palladium gallium phosphide (Pd5GaP) (#123), In(Ga) defect, 1 in 4 | HSE | DOS near E_F (about ±0.4 eV) 0.128 states/eV per atom
B20 NiSi (#198), Bi(Si) defect, 1 in 16 | GGA-PBEsol | DOS near E_F (about ±0.4 eV) 0.353 states/eV per atom
Heusler AlRu2Nb, Pt(Ru) defect, 1 in 16 | r²SCAN | DOS near E_F (about ±0.4 eV) 0.369 states/eV per atom
WNbS2Se2 (#8), As(S) defect (site 3 of 4), 1 in 8 | HSE06+D3(BJ) (remark: doubtful: the cell isn't fully relaxed) | DOS near E_F (about ±0.4 eV) 0.294 states/eV per atom